| Crystal | Symmetry | Case | Theory | Remark | Seebeck coefficient at 900 K (doping 1e+18 per cm³) [μV/K] | Seebeck coefficient at 900 K (doping 1e+19 per cm³) [μV/K] | Seebeck coefficient at 900 K (doping 1e+20 per cm³) [μV/K] | Seebeck coefficient at 900 K (doping 1e+21 per cm³) [μV/K] |
|---|---|---|---|---|---|---|---|---|
| Rb3ZnH5 | I4/mcm, No. 140 | electrons in the conduction band | HSE06+SOC | - | -703 | -504 | -309 | -130 |
| Hf(AsO4)F | C2/m, No. 12 | positive charge carriers (holes) | HSE06+SOC | The holes are so heavy that they may hop rather than move in bands, which the calculation assumes | 874 | 676 | 478 | 280 |
| C6H5O3PSn | Cc, No. 9 | electrons in the conduction band | HSE06+SOC | - | -768 | -570 | -371 | -170 |
| BaBi2O6 | Fddd, No. 70 | positive charge carriers (holes) | r2SCAN+SOC | - | 825 | 628 | 431 | 243 |